DFT results

formula & symmetry & case & method & lattice thermal conductivity within one 100 nm grain (a) [W/(m K)] & lattice thermal conductivity within one 100 nm grain (b) [W/(m K)] & lattice thermal conductivity within one 100 nm grain (c) [W/(m K)] \\
\hline
CuMg(SeO$_4$)$_2$ & P2$_1$/c & at 300 K & DFT (r2SCAN) & 3.0 & 3.1 & 3.6 \\